AgCu2 [C2/m], neutral Cu vacancy (site 2 of 3), 36-atom cell by r2SCAN => average nearest-neighbor outward relaxation at the defect site -0.148 angstrom, maximum host-atom displacement 0.212 angstrom